First-principles data

crystal  symmetry  theory  lowest ω_opt(Γ) (r2SCAN+U, < 0 if imaginary) [cm^-1]  ω_max(Γ) (r2SCAN+U, no LO-TO splitting) [cm^-1]  lowest vibrational frequency among modes that double the unit cell (r2SCAN with Hubbard U, negative for an unstable mode) [cm^-1]  r2SCAN+U most negative phonon frequency (0 if no imaginary modes) [cm^-1]  maximum phonon frequency (r2SCAN+U) [cm^-1]
monoclinic Li₂NiCoO₄  P2/m  r2SCAN+U, harmonic  210  607  -112  -112  659